AgLiP2 in Cc, no. 9 by hybrid DFT (HSE06) => calculated smallest valence-to-conduction band separation at the same k-point 1.06 eV, calculated E_gap with SO coupling 0.51 eV
Ga8MnZr2 in P4/mmm, no. 123 by DFT (r2SCAN) => density of states at the Fermi level 0.33 per eV per atom
C13H10FNO in P-1, no. 2 by r²SCAN+rVV10 => occupation n_2p per N atom 3.8, mean energy of the filled nitrogen 2p states measured from the valence band edge -6.01 eV, occupation n_2p per F atom 5.3, mean energy of the filled fluorine 2p states measured from the valence band edge -5.99 eV
Au4CaBa5 in C2/m, no. 12 by DFT (r2SCAN) => resistivity–mean free path product along the worst axis 45.6 ×10⁻¹⁶ Ω m²
Zn7Au2Ag2 in C2/m, no. 12 by DFT (r2SCAN) => avg. Bader vol. (Ag) 17.3 Å^3, avg. Bader vol. (Au) 20.8 Å^3, avg. Bader vol. (Zn) 12.9 Å^3
Mn6YGe6 in P6/mmm, no. 191 by DFT (r2SCAN) => net magnetization 0.0 μB per atom
MgTaCo2 in P4/mmm by DFT (r2SCAN) => net magnetization 0.0 μB per atom
Au4Ca2Ba3 in C2/m, no. 12 by DFT (r2SCAN) => plasma energy ħω_p 2.32 eV, r.m.s. Fermi speed 2.72 ×10⁵ m/s, ρ·λ 28.8 ×10⁻¹⁶ Ω m², minimum plasma frequency 2.03 eV, maximum plasma frequency 2.50 eV, electrical resistivity times electron mean free path (ρ·λ) for transport along the best axis 24.9 ×10⁻¹⁶ Ω m²